Compound  Space group  Functional  Average of the 16 shortest interatomic distances from the Nb site [Å]
Nb1 Ni2 Pt1 Si4  Pm, #6  DFT (PBEsol)  3.018